DFT results

Q: What does r2SCAN+rVV10 give for the monolayer SnS/Ga(010) interface (remark: the sheet didn't stay whole)?
A: The unrelaxed work of separation is 0.966 J/m², the spacing is 2.64 Å, the work function of the contact is 4.86 eV and the change of vacuum level on adding the sheet is -0.792 eV.

Q: What does r2SCAN+rVV10 give for the monolayer antimonene/Bi(0001) interface?
A: The unrelaxed work of separation is 0.326 J/m², the spacing is 3.09 Å, the work function of the contact is 4.06 eV and the change of vacuum level on adding the sheet is -0.0724 eV.

Task: estimate the r2SCAN+rVV10 result for the monolayer MoSSe (Se side down)/Tl(0001) interface.
Answer: unrelaxed work of separation 0.462 J/m², spacing 3.19 Å, work function of the contact 3.56 eV and change of vacuum level on adding the sheet 1.27 eV

Q: What does r2SCAN+rVV10 give for the monolayer HfSe₂/Sb(0001) interface?
A: The unrelaxed work of separation is 0.248 J/m², the spacing is 3.40 Å, the work function of the contact is 4.34 eV and the change of vacuum level on adding the sheet is 0.614 eV.